Ta2WAu in Ama2 | EAM (force field) | bulk modulus: 223 GPa
orthorhombic RbKZnSi in Amm2 | DFT (PBEsol) | bulk modulus: 18 GPa
monoclinic LuHOS in P21/m | SevenNet-l3i5 (machine-learned potential) | bulk modulus: 68 GPa
hexagonal SrZnSi in P-6m2 | DFT (PBEsol) | bulk modulus: 56 GPa
rhombohedral Rh3Sn4 in R-3m | DFT (PBEsol) | bulk modulus: 132 GPa
tetragonal FePt2Ni in I-4m2 | DFT (PBEsol) | bulk modulus: 242 GPa
hexagonal NbCu2 in P6/mmm | DFT (PBEsol) | bulk modulus: 185 GPa
hexagonal Ni2Cu3Al3 in P-62m | EAM (force field) | bulk modulus: 89 GPa
tetragonal ZnAlGaSiAs4 in I-4 | r2SCAN meta-GGA | bulk modulus: 75 GPa
Sr2SH2 in P-3m1 | WC | bulk modulus: 46 GPa
monoclinic Ta4Nb4Cr12CoNi3 in C2/m | SevenNet-l3i5 (machine-learned potential) | bulk modulus: 210 GPa
cubic Be4FeSi in F-43m | DFT (PBEsol) | bulk modulus: 182 GPa